{"formula": "β-AgI", "sg": "P63mc", "xc": "PBEsol, with the gap widened to HSE06's", "electronic part of the relative permittivity after widening the bandgap to that of HSE06": 4.5, "ε_static (Eg widened to the HSE06 value)": 6.5}
{"formula": "ordered BeTe0.8S0.2", "sg": "I-4", "case": "carriers: holes", "xc": "PBEsol, with the gap widened to HSE06's", "electronic part of the relative permittivity after widening the bandgap to that of HSE06": 6.5, "ε_static (Eg widened to the HSE06 value)": 7.9}
{"formula": "ZrI2", "sg": "P63/mmc", "case": "carriers: holes", "xc": "PBEsol, with the gap widened to HSE06's", "electronic part of the relative permittivity after widening the bandgap to that of HSE06": 11.2, "ε_static (Eg widened to the HSE06 value)": 11.2}
{"formula": "WBSe2S", "sg": "P3m1", "case": "carriers: holes", "xc": "PBEsol, with the gap widened to HSE06's", "electronic part of the relative permittivity after widening the bandgap to that of HSE06": 10.1, "ε_static (Eg widened to the HSE06 value)": 10.3}
{"formula": "ordered CuGa0.5Al0.5Se2", "sg": "I-4", "case": "carriers: electrons", "xc": "PBEsol, with the gap widened to HSE06's", "electronic part of the relative permittivity after widening the bandgap to that of HSE06": 7.4, "ε_static (Eg widened to the HSE06 value)": 9.6}
{"formula": "HfI2", "sg": "P63/mmc", "case": "carriers: holes", "xc": "PBEsol, with the gap widened to HSE06's", "electronic part of the relative permittivity after widening the bandgap to that of HSE06": 11.2, "ε_static (Eg widened to the HSE06 value)": 11.2}
{"formula": "ordered Cd0.5Zn0.5Te", "sg": "I-42d", "xc": "PBEsol, with the gap widened to HSE06's", "electronic part of the relative permittivity after widening the bandgap to that of HSE06": 7.3, "ε_static (Eg widened to the HSE06 value)": 9.8}
{"formula": "Ca3Mg2Cu2As4", "sg": "P-3m1", "case": "carriers: electrons", "xc": "PBEsol, with the gap widened to HSE06's", "electronic part of the relative permittivity after widening the bandgap to that of HSE06": 12.6, "ε_static (Eg widened to the HSE06 value)": 21.2}
{"formula": "BaSn2Te3", "sg": "P-3m1", "case": "carriers: both", "xc": "PBEsol, with the gap widened to HSE06's", "electronic part of the relative permittivity after widening the bandgap to that of HSE06": 14.6, "ε_static (Eg widened to the HSE06 value)": 105.5}
{"formula": "Pr(SH)2Br", "sg": "P21/m", "xc": "PBEsol, with the gap widened to HSE06's", "remark": "4f levels left out", "electronic part of the relative permittivity after widening the bandgap to that of HSE06": 4.3, "ε_static (Eg widened to the HSE06 value)": 8.0}
{"formula": "wurtzite BeTe", "sg": "P63mc", "case": "carriers: holes", "xc": "PBEsol, with the gap widened to HSE06's", "electronic part of the relative permittivity after widening the bandgap to that of HSE06": 6.8, "ε_static (Eg widened to the HSE06 value)": 7.9}
{"formula": "cubic BAs", "sg": "F-43m", "xc": "PBEsol, with the gap widened to HSE06's", "electronic part of the relative permittivity after widening the bandgap to that of HSE06": 8.8, "ε_static (Eg widened to the HSE06 value)": 8.9}
{"formula": "chalcopyrite CuBS2", "case": "carriers: holes", "xc": "PBEsol, with the gap widened to HSE06's", "electronic part of the relative permittivity after widening the bandgap to that of HSE06": 7.3, "ε_static (Eg widened to the HSE06 value)": 8.5}
{"formula": "LiAl3SiSb2", "sg": "P3m1", "case": "carriers: holes", "xc": "PBEsol, with the gap widened to HSE06's", "electronic part of the relative permittivity after widening the bandgap to that of HSE06": 12.0, "ε_static (Eg widened to the HSE06 value)": 14.2}
{"formula": "AlSb", "case": "carriers: holes", "xc": "PBEsol, with the gap widened to HSE06's", "electronic part of the relative permittivity after widening the bandgap to that of HSE06": 10.5, "ε_static (Eg widened to the HSE06 value)": 11.8}
{"formula": "lithium niobate-type ZnGeO3", "case": "carriers: electrons", "xc": "PBEsol, with the gap widened to HSE06's", "electronic part of the relative permittivity after widening the bandgap to that of HSE06": 4.2, "ε_static (Eg widened to the HSE06 value)": 19.6}
{"formula": "Bi2OS2", "sg": "P4/nmm", "case": "carriers: holes", "xc": "PBEsol, with the gap widened to HSE06's", "electronic part of the relative permittivity after widening the bandgap to that of HSE06": 14.7, "ε_static (Eg widened to the HSE06 value)": 145.2}
{"formula": "Cu3TaTe4", "sg": "P-43m", "case": "carriers: holes", "xc": "PBEsol, with the gap widened to HSE06's", "electronic part of the relative permittivity after widening the bandgap to that of HSE06": 8.7, "ε_static (Eg widened to the HSE06 value)": 9.1}
{"formula": "NaBaHgBi", "sg": "F-43m", "case": "carriers: holes", "xc": "PBEsol, with the gap widened to HSE06's", "electronic part of the relative permittivity after widening the bandgap to that of HSE06": 22.7, "ε_static (Eg widened to the HSE06 value)": 37.9}
{"formula": "corundum-type In2S3", "xc": "PBEsol, with the gap widened to HSE06's", "electronic part of the relative permittivity after widening the bandgap to that of HSE06": 7.9, "ε_static (Eg widened to the HSE06 value)": 19.3}
{"formula": "alpha-GaO(OH)", "sg": "Pnma", "case": "carriers: electrons", "xc": "PBEsol, with the gap widened to HSE06's", "electronic part of the relative permittivity after widening the bandgap to that of HSE06": 3.4, "ε_static (Eg widened to the HSE06 value)": 10.3}
{"formula": "LiTaCoGa", "sg": "F-43m", "case": "carriers: electrons", "xc": "PBEsol, with the gap widened to HSE06's", "electronic part of the relative permittivity after widening the bandgap to that of HSE06": 19.7, "ε_static (Eg widened to the HSE06 value)": 33.8}
{"formula": "ZnBe3Se4", "sg": "P3m1", "case": "carriers: holes", "xc": "PBEsol, with the gap widened to HSE06's", "electronic part of the relative permittivity after widening the bandgap to that of HSE06": 5.7, "ε_static (Eg widened to the HSE06 value)": 7.7}
{"formula": "RuOsSi4", "sg": "Cmce", "case": "carriers: holes", "xc": "PBEsol, with the gap widened to HSE06's", "electronic part of the relative permittivity after widening the bandgap to that of HSE06": 15.9, "ε_static (Eg widened to the HSE06 value)": 32.3}